| Compound | Symmetry | System | Theory | Remark | Bulk modulus B0 [GPa] |
|---|---|---|---|---|---|
| CoLi₄N₂ | Immm, no. 71 | - | HSE06 | - | 52 |
| La2CoPtC | P4/mmm | on the lattice of La2CoAuC | MACE-MPA-0 (machine-learned potential) | - | 85 |
| Ti2MoNi | P4/mmm | on the lattice of Ti2MoPd | r²SCAN | - | 127 |
| ordered Mg₀.₂Hg₀.₈S₀.₂Te₀.₈ | I-4m2, no. 119 | - | r²SCAN | - | 42 |
| CdNi₃ | I4/mmm, no. 139 | lattice fixed to that of Ni₃Ga | PET-OMat-S (machine-learned potential) | - | 275 |
| Sr2FeCuP2 | P-6m2 | - | PET-OMat-S (machine-learned potential) | not the ground state | 67 |
| Nb₉Ta₂ | C2/m, no. 12 | - | PET-OMAD-S (machine-learned potential) | - | 152 |
| Be₂Hg₂MgSe₅ | I-4m2, no. 119 | - | PET-OMAD-S (machine-learned potential) | - | 58 |
| InCo₄Sc₅ | P4/mmm, no. 123 | - | SevenNet-l3i5 (machine-learned potential) | - | 91 |
| W₅AlTa₄ | P4/mmm, no. 123 | - | PET-OMat-S (machine-learned potential) | - | 227 |
| AlTi₂O | P6₃/mmc, no. 194 | - | PBEsol | - | 165 |
| In₂HgO₄ | Fd-3m, no. 227 | - | PBEsol | - | 137 |